Computed values

Task: estimate the PBEsol ΔSCF on r2SCAN+rVV10 geometries result for an O atom (in C4H10AlO; bonded to C and Al; accepting an H bond from O) of the adsorbed product of the step O-H* + AlMe2(OiPr) → O-AlMe(OiPr)* + CH4 on α-cristobalite SiO2(101) surface with 4.9 single silanol groups per nm² (surface coverage 0.61 nm⁻²) (remark: its lab check passed, but had no case like this; the product may have lower forms).
Answer: core-level O 1s binding energy (from the vacuum level of the adsorbate-free surface, calibrated to one measured line) 536.85 eV and core-level O 1s binding-energy shift (relative to the substrate's own line) -1.09 eV